zinc blende GeSi (space group F-43m, No. 216), nitrogen in an interstitial position
functional: HSE06
remark: a lower state may be missing; this method missed its lab check on levels
luminescence band width at room temperature for capture of a hole by the defect with charge -1: 0.31 eV

c-silicon, hafnium in an interstitial position, charge +1, spin 3/2, about Td symmetry, nucleus: Si with 4 Si at 2.35 to 2.36 Å, 5.96 Å from the atom with the most spin, mean of 12 alike
functional: HSE06
remark: the isotropic part lacks core polarization
weakest principal silicon-29 hyperfine coupling: -3.69 MHz
median-magnitude eigenvalue of A(²⁹Si): -3.73 MHz
²⁹Si principal hyperfine coupling constant of largest magnitude: -4.42 MHz

C segregant at the coincidence interface between Rh(111) and β-Si<sub>3</sub>N<sub>4</sub>(0001), one solute atom per 1.56 nm², matched at 25:3 surface cells, rotated by 30°, Si3N4 strained by 2% and 2%
functional: RPBE
remark: not checked against measurements; an idealized interface, with no sites tried inside the Si3N4
segregation energy at the most stable site, relative to an interstitial site in bulk Rh (negative = favorable segregation): -0.86 eV

Pd2Si (space group P-62m), Si on Pd's site, the 3g Pd site
functional: PBEsol + dilute-defect thermodynamics
remark: not checked against measurements; the crystal distorts easily, so it may depend on the cell; may depend on the cell's size
low-T effective defect formation energy, E<sub>f</sub>^eff, for the on-stoichiometry crystal: 2.10 eV

isolated Cr⁰–Fe⁰ atom pair, lowest electronic state found, head-on collision, by centre-of-mass energy
functional: scalar-relativistic CCSD(T)
remark: not checked against measurements
minimum internuclear distance at a collision energy of 100 eV: 0.887 Å
minimum internuclear distance at a collision energy of 300 eV: 0.692 Å
minimum internuclear distance at a collision energy of 1000 eV: 0.510 Å
minimum internuclear distance at a collision energy of 3000 eV: 0.350 Å

gaseous BCl3(NH3)⁺, doublet, cation of: amminetrichloroboron
functional: ωB97X-D3(BJ)
widest angle at boron between B–Cl and B–N bonds: 112 °

amorphous In-Ga-Zn oxide (In:Ga:Zn = 1:1:2), O atom (bonded to 1 In, 1 Ga and 1 Zn; 2.53 Å from the defect) at an O vacancy (charge 0; the missing O was bonded to 1 In, 1 Ga and 1 Zn; nearest metals Ga at 1.4 Å, In at 1.8 Å, Zn at 2.4 Å, Zn at 3.2 Å and Zn at 3.3 Å)
functional: r2SCAN
remark: not checked against measurements; a learned potential made the glass; with the core hole its sign may differ
O 1s XPS binding energy shift (initial-state approximation) referenced to the mean of all O sites in the defect-free film: -0.26 eV
initial-state oxygen 1s core-electron binding energy minus that of the same atom without the defect: 0.07 eV

m-hafnium oxide, hydrogen in an interstitial position paired with hydrogen in an interstitial position, charge -1, spin 1/2, about Ci symmetry, nucleus: Hf with 7 O at 2.04 to 2.25 Å, 4.39 Å from the atom with the most spin, mean of 2 alike
functional: DD-PBE0 on HSE06 geometries
remark: hardly checked against measurements for such a metal; this charge is never the stable one; the orbital term is left out, and may be large; the isotropic part lacks core polarization
¹⁷⁷Hf Fermi contact hyperfine interaction: 17.1 MHz
¹⁷⁷Hf anisotropic hyperfine parameter b (A∥ = a + 2b): 0.42 MHz

the second intermediate in the aqueous cleavage of the Si-O bond of SiF3-OSi(OH)3 (a cluster model of SiO2) by HF with HCl, 3 further explicit waters, etchant at 1 mol/L, its parts already together, associative path; at this point: adduct
functional: B3LYP-D4/C-PCM
internuclear distance of the scissile Si–O bond to the leaving group: 1.750 Å

wurtzite indium nitride, substitutional magnesium impurity at the indium site, charge -1, no free-carrier scattering, 1e20 defects/cm³, averaged over directions
functional: HSE06 (partly with r²SCAN force constants) + T-matrix and Boltzmann transport
remark: the same calculation in r2SCAN missed its lab check on dopants that give free carriers; the defect's scattering is probably a little low
κ<sub>lat</sub> at room temperature with boundary scattering (L = 20 nm): 10.4 W/(m·K)
κ<sub>lat</sub> at room temperature with boundary scattering (L = 100 nm): 23.1 W/(m·K)
κ<sub>lat</sub> at room temperature with boundary scattering (L = 1000 nm): 45.7 W/(m·K)

amorphous In-Ga-Zn oxide (In:Ga:Zn = 10:1:1), O atom (neighbours Zn at 1.93 Å (which has 4 O), In at 2.01 Å (4 O), In at 2.08 Å (6 O)), defect-free, quenched sample 4, 1 eV broadening, energy scale calibrated to ZnO's measured peak
functional: r²SCAN with half a core hole
remark: such values missed their lab check; a learned potential made the glass
O K-edge absorption onset at a cross section of 0.25 Mb: 531.32 eV
center of gravity of the O K-edge absorption from 528 to 548 eV: 538.64 eV
O K-edge XANES peak energy (peak 1 of 4): 534.1 eV
O K-edge XAS peak position (peak 2 of 4): 535.6 eV
O K-edge XANES peak position (peak 3 of 4): 538.1 eV
4th peak energy in O K-XANES (of 4 peaks): 542.5 eV

isolated W⁰–Au⁰ atom pair, lowest electronic state found, relative to the separate atoms
functional: scalar-relativistic Hartree-Fock
remark: not checked against measurements
V(r = 0.45 Å): 7698.6 eV
V(r = 0.5 Å): 5394.9 eV
V(r = 0.6 Å): 2742.0 eV
V(r = 0.7 Å): 1509.9 eV
V(r = 0.8 Å): 868.9 eV
V(r = 0.9 Å): 515.9 eV